r²SCAN predicts that Mn3NiSi4 [R3] (no spin) has a crystallographic density D_x of 6.30 g/cm^3, a cohesive energy of 4.41 eV per atom and a density of states at the Fermi level of 0.806 per eV per atom.

PBE predicts that Mn₃Co₂Si₃ [Pn3̄m] has a crystallographic density D_x of 7.01 g/cm^3, an energy above the convex hull of competing phases of 36 meV/atom, a cohesive energy of 4.85 eV per atom and a density of states at the Fermi level of 0.20 per eV per atom.

optB86b-vdW gives OH2Br2Cl2 [Cm] a crystallographic density D_x of 2.80 g/cm^3 and an energy above the convex hull of competing phases of 48 meV/atom.

rev-vdW-DF2 predicts that lutetium oxyfluoride [P4/nmm] has a crystallographic density D_x of 9.07 g/cm^3 and an energy above the convex hull of competing phases of 36 meV/atom.